DFT results

Within r2SCAN meta-GGA, NiMnO2(OH)2 (P21/c) is found to have a largest atomic moment of 2.50 μB, a magnetisation of 0.19 T and a lead of parallel spins over the best other order of -28 meV per magnetic atom.
Within r2SCAN meta-GGA, Cu3MnFeS4 (I-42m) is found to have a largest atomic moment of 3.90 μB, a magnetisation of 0.00 T and a lead of parallel spins over the best other order of -281 meV per magnetic atom.